DFT results

an isolated pair of neutral Ga and In atoms (lowest electronic state found) was studied in scalar-relativistic r2SCAN, where its energy spacing of the two most stable electronic configurations identified at an interatomic distance of 1.8 Å equals 0.99 eV, its energy spacing of the two most stable electronic configurations identified at an interatomic distance of 2 Å equals 0.94 eV, its energy spacing of the two most stable electronic configurations identified at an interatomic distance of 2.2 Å equals 0.76 eV and its energy spacing of the two most stable electronic configurations identified at an interatomic distance of 2.4 Å equals 0.36 eV.

Within scalar-relativistic r2SCAN, the Sr + Ru system (two neutral atoms in free space) (lowest of the calculated electronic states) (remark: the basis may hold a barely bound electron too tightly) is found to have an energy spacing of the two most stable electronic configurations identified at an interatomic distance of 0.4 Å of 0.71 eV.

the S + Re system (two neutral atoms in free space) (lowest of the calculated electronic states) was studied in scalar-relativistic r2SCAN, where its energy spacing of the two most stable electronic configurations identified at an interatomic distance of 0.25 Å equals 0.24 eV, its energy spacing of the two most stable electronic configurations identified at an interatomic distance of 0.4 Å equals 0.39 eV, its energy spacing of the two most stable electronic configurations identified at an interatomic distance of 0.45 Å equals 0.58 eV, its energy spacing of the two most stable electronic configurations identified at an interatomic distance of 0.5 Å equals 0.22 eV, its energy spacing of the two most stable electronic configurations identified at an interatomic distance of 0.6 Å equals 0.69 eV and its energy spacing of the two most stable electronic configurations identified at an interatomic distance of 0.8 Å equals 0.42 eV.

Within scalar-relativistic r2SCAN, the Zr + Ru system (two neutral atoms in free space) (lowest of the calculated electronic states) is found to have an energy spacing of the two most stable electronic configurations identified at an interatomic distance of 0.7 Å of 0.11 eV, an energy spacing of the two most stable electronic configurations identified at an interatomic distance of 0.8 Å of 0.49 eV, an energy spacing of the two most stable electronic configurations identified at an interatomic distance of 0.9 Å of 0.96 eV, an energy spacing of the two most stable electronic configurations identified at an interatomic distance of 1 Å of 0.97 eV, an energy spacing of the two most stable electronic configurations identified at an interatomic distance of 1.1 Å of 0.84 eV and an energy spacing of the two most stable electronic configurations identified at an interatomic distance of 1.2 Å of 0.70 eV.

the Se + Xe system (two neutral atoms in free space) (lowest of the calculated electronic states) was studied in scalar-relativistic r2SCAN, where its energy spacing of the two most stable electronic configurations identified at an interatomic distance of 0.3 Å equals 0.59 eV, its energy spacing of the two most stable electronic configurations identified at an interatomic distance of 0.35 Å equals 0.23 eV, its energy spacing of the two most stable electronic configurations identified at an interatomic distance of 0.4 Å equals 0.21 eV, its energy spacing of the two most stable electronic configurations identified at an interatomic distance of 0.5 Å equals 0.10 eV, its energy spacing of the two most stable electronic configurations identified at an interatomic distance of 0.7 Å equals 0.18 eV and its energy spacing of the two most stable electronic configurations identified at an interatomic distance of 2.6 Å equals 0.22 eV.

Within scalar-relativistic r2SCAN, the Ca + Cs system (two neutral atoms in free space) (lowest of the calculated electronic states) is found to have an energy spacing of the two most stable electronic configurations identified at an interatomic distance of 1.3 Å of 0.09 eV, an energy spacing of the two most stable electronic configurations identified at an interatomic distance of 1.4 Å of 0.02 eV, an energy spacing of the two most stable electronic configurations identified at an interatomic distance of 1.5 Å of 0.24 eV, an energy spacing of the two most stable electronic configurations identified at an interatomic distance of 1.6 Å of 0.13 eV, an energy spacing of the two most stable electronic configurations identified at an interatomic distance of 1.8 Å of 0.06 eV and an energy spacing of the two most stable electronic configurations identified at an interatomic distance of 2 Å of 0.25 eV.

an isolated pair of neutral Al and Xe atoms (lowest electronic state found) was studied in scalar-relativistic r2SCAN, where its energy spacing of the two most stable electronic configurations identified at an interatomic distance of 0.6 Å equals 0.46 eV, its energy spacing of the two most stable electronic configurations identified at an interatomic distance of 0.7 Å equals 0.79 eV, its energy spacing of the two most stable electronic configurations identified at an interatomic distance of 0.8 Å equals 0.20 eV, its energy spacing of the two most stable electronic configurations identified at an interatomic distance of 0.9 Å equals 0.02 eV, its energy spacing of the two most stable electronic configurations identified at an interatomic distance of 1 Å equals 0.11 eV and its energy spacing of the two most stable electronic configurations identified at an interatomic distance of 1.1 Å equals 0.32 eV.

the Zn + Ge system (two neutral atoms in free space) (lowest of the calculated electronic states) was studied in scalar-relativistic r2SCAN, where its energy spacing of the two most stable electronic configurations identified at an interatomic distance of 1.1 Å equals 0.15 eV, its energy spacing of the two most stable electronic configurations identified at an interatomic distance of 1.2 Å equals 0.58 eV and its energy spacing of the two most stable electronic configurations identified at an interatomic distance of 1.3 Å equals 0.95 eV.